{"compound": "amino-functionalized HfO₂(001) (monoclinic phase, μ-NH₂ coverage 3.8/nm², μ-OH coverage 3.8/nm²)", "system": "reaction O-H* + MoF6 → O-MoF5* + HF, supercell area 1.06 nm², p_gas = 10 Pa", "method": "transition-state theory on HSE06-D3(BJ)//r²SCAN+rVV10", "remark": "not checked against measurements; the slab has a lower form", "Arrhenius activation energy for desorption of the gaseous product at 250 °C [eV]": 0.53, "decadic logarithm of the rate constant for release of the gaseous product from the surface in s⁻¹ at 250 °C": 11.3}
{"compound": "methylated amorphous SiO2 (a model of SiOCH), with 2.8 Si-CH3 and 1.4 OH per nm², carrying the product of O-H* + Ru(dmpd)2 → O-Ru(dmpd)* + Hdmpd", "system": "reaction Ru(dmpd)* + H2 → RuH* + Hdmpd, supercell area 1.45 nm², p_gas = 10 Pa", "method": "transition-state theory on optB88-vdW//r²SCAN+rVV10", "remark": "not checked against measurements; one patch of a glass that a learned potential made; the precursor's own reaction is doubtful; the slab may have a lower form", "Arrhenius activation energy for desorption of the gaseous product at 250 °C [eV]": 3.55, "decadic logarithm of the rate constant for release of the gaseous product from the surface in s⁻¹ at 250 °C": -13.3}
{"compound": "Si₃N₄ (amorphous, 4.3 F and 4.3 NH per nm² of surface)", "system": "reaction N-H* + Hf(OtBu)4 → N-Hf(OtBu)3* + tBuOH (Hf(OtBu)4 = tetrakis(tert-butoxo)hafnium), supercell area 1.16 nm², p_gas = 10 Pa", "method": "transition-state theory on r²SCAN+rVV10", "remark": "not checked against measurements; its edge-sharing tetrahedra may be unusually reactive; one patch of a glass that a learned potential made; the slab has a lower form", "Arrhenius activation energy for desorption of the gaseous product at 250 °C [eV]": 0.68, "log10 of the prefactor of desorption of the gaseous product in s⁻¹ at 250 °C": 17.9, "decadic logarithm of the rate constant for release of the gaseous product from the surface in s⁻¹ at 250 °C": 11.4}